AlMe2Cl adsorbed on the bare Ru(0001) surface, coverage 0.99 × 10¹⁴ cm⁻², molecular state by r2SCAN+rVV10 (remark: at best metastable, as a reacted form is lower in r2SCAN+rVV10) → deformation energy of the surface 0.27 eV, deformation energy of the adsorbate 0.70 eV, interaction energy of the deformed adsorbate and surface -3.23 eV, nonlocal dispersion term of the adsorption energy -0.62 eV
Si-I, substitutional N atom, total magnetic moment 0 μB for q = +1 and 1 μB for q = 0 by HISS → mass-weighted displacement ΔQ between the charge states (+1/0) 4.95 amu^½ Å, largest displacement of an atom between the charge states (+1/0) 0.60 Å
reaction [Fe(H2O)6]³⁺ + C2F3O2⁻ ⇌ [Fe(C2F3O2)(H2O)5]²⁺ + H2O in aqueous solution, ligand, in any protonation state: trifluoroacetate by ωB97M-V/SMD//B3LYP-D4 with no outer waters (remark: this method missed its lab check; the method's mean absolute error on like measurements is 8.1 log units) → log10 of the binding constant at 25 °C 7.2, standard Gibbs energy of reaction at 25 °C -41.3 kJ/mol
SiOCH, modeled as methylated amorphous SiO2 with 2.8 Si-CH3 and 1.4 OH per nm², tricarbonyl(trimethylenemethane)ruthenium adsorbed on a full inhibitor layer of butyltrihydroxysilane (bound by Si(nBu)(OH)3 → SiC4H11O3* + H*; 2.8 per nm²), cell footprint 1.45 nm², gas pressure set to 10 Pa by transition-state theory on optB88-vdW//r2SCAN+rVV10 (remark: not checked against measurements; one patch of a glass that a learned potential made; the slab may have a lower form; with estimated vibrations) → log10 of the equilibrium fractional coverage by the intact molecule, ignoring reactions (250 °C) -6.6
amorphous HfO2 with 6.7 OH/nm², reaction O-H* + HfCp2Cl2 → O-Hf(C5H5)Cl2* + CpH (HfCp2Cl2 = dichlorobis(cyclopentadienyl)hafnium) at a full inhibitor layer of acetylacetone (enol) (bound by Hacac + OH* → C5H7O2* + H2O; 3.3 per nm²), less one molecule per cell,, cell footprint 1.19 nm², gas pressure set to 10 Pa by transition-state theory on rev-vdW-DF2//r2SCAN+rVV10 (remark: not checked against measurements; from a constrained structure, not a true saddle; one patch of a glass that a learned potential made; with estimated vibrations) → log10 of the rate constant of the reaction from the adsorbed state in s⁻¹ (250 °C) -13.3
bare α-Al2O3(0001), surface Al atom (bonded to 3 O, and to Cl of the adsorbate; 0.7 Å above the adsorbate-free surface's top heavy atom) beside intact adsorbed MoOCl4, coverage 0.73 per nm² by r2SCAN ΔSCF on r2SCAN+rVV10 geometries (remark: its lab check passed, but had no case like this; partly dissociated, with a bond stretched by over 18%; its calibration, in a metal, may not carry over; a bond of the surface opens) → core-level Al 2p3/2 binding energy (from the vacuum level of the adsorbate-free surface, calibrated to one measured line) 79.27 eV
SiH3(NiPr2) adsorbed on hydroxylated hexagonal La2O3(0001), with 10.0 OH per nm², coverage 0.83 per nm², intact by r2SCAN+rVV10 (remark: one of several forms of this termination; the surface is metastable, as it has a lower form) → shortest bond from adsorbate Si to surface O 1.82 Å, shortest hydrogen bond (O-H···N, from the surface's H to the acceptor) 2.02 Å, largest change in Si-N bond length on adsorption 0.110 Å, largest change in Si-H bond length on adsorption 0.055 Å
Si–O bond cleavage in Si(OSiH3)2(OH)-OH (a cluster model of SiO2) by F⁻ in aqueous solution, explicit solvation by 3 further H2O, 1 mol dm⁻³ etchant, by an associative mechanism by ωB97M-V/C-PCM//B3LYP-D4 (remark: this method missed its lab check) → Gibbs energy of the reactant complex relative to the separated reactants (25 °C) 11.6 kJ/mol, Gibbs energy of the first transition state relative to the separated reactants (Si-F forms, 25 °C) 32.9 kJ/mol, Gibbs energy of the intermediate relative to the separated reactants (adduct, 25 °C) 18.9 kJ/mol, Gibbs energy of the second transition state relative to the separated reactants (Si-O breaks and 2 H transfers, 25 °C) 76.9 kJ/mol, Gibbs energy of the product complex relative to the separated reactants (25 °C) 23.3 kJ/mol